Formula & Space group & Functional & Remark & Result \\
\hline
Li2La2Co15 & R-3m & r2SCAN & - & largest atomic moment 1.90 μB; magnetisation 1.12 T; size of the spin polarisation at Fermi level 62 %; lead of parallel spins over the best other order 155 meV per magnetic atom \\
Ba₂Nd₂Fe₄O₁₁ & Cmmm, orthorhombic & r2SCAN+U & 4f moments left out & largest atomic moment 3.83 μB; magnetisation 0.00 T; lead of parallel spins over the best other order -294 meV per magnetic atom \\
NiIn₈Ga₇Sb₁₆ & Fmm2, orthorhombic & r2SCAN+rVV10 & - & largest atomic moment 0.88 μB; magnetisation 0.00 T; size of the spin polarisation at Fermi level 0.00 %; lead of parallel spins over the best other order -11 meV per magnetic atom \\
Dy2Mn12P7 & P-6 & r2SCAN+rVV10 & 4f moments left out & largest atomic moment 3.70 μB; magnetisation 0.00 T; size of the spin polarisation at Fermi level 0.00 %; lead of parallel spins over the best other order -71 meV per magnetic atom \\
Ca₁₆BiMo₁₅O₄₈ & P1, triclinic & r2SCAN+U & - & largest atomic moment 1.65 μB; magnetisation 0.04 T; lead of parallel spins over the best other order -21 meV per magnetic atom \\
Mg₇CrO₂(O₂)₇ & P1, triclinic & r2SCAN & - & largest atomic moment 2.17 μB; magnetisation 0.00 T; lead of parallel spins over the best other order -2 meV per magnetic atom \\
CaScBi & I4/mmm, tetragonal & PBEsol & - & largest atomic moment 0.42 μB; magnetisation 0.09 T; size of the spin polarisation at Fermi level 46 %; lead of parallel spins over the best other order 4 meV per magnetic atom \\
CoNi₃Ge₄ & Pm, monoclinic & r2SCAN & the magnetic order is undecided & largest atomic moment 0.33 μB; magnetisation 0.00 T; size of the spin polarisation at Fermi level 0.00 %; lead of parallel spins over the best other order 0.0 meV per magnetic atom \\
MnFeGa & P4/mmm & r2SCAN & - & largest atomic moment 3.15 μB; magnetisation 1.67 T; size of the spin polarisation at Fermi level 4 %; lead of parallel spins over the best other order 9 meV per magnetic atom \\
Sr₇Mg₁₆VO₂₄ & P1, triclinic & PBE0 & the magnetic order is undecided & largest atomic moment 2.13 μB; magnetisation 0.06 T \\
PbFeO(BO₃) & Pnma, orthorhombic & r2SCAN+rVV10 & - & largest atomic moment 3.81 μB; magnetisation 0.00 T; lead of parallel spins over the best other order -78 meV per magnetic atom \\
TaVI₆ & R3, rhombohedral & r2SCAN & the magnetic order is undecided & largest atomic moment 2.63 μB; magnetisation 0.15 T; lead of parallel spins over the best other order 1 meV per magnetic atom \\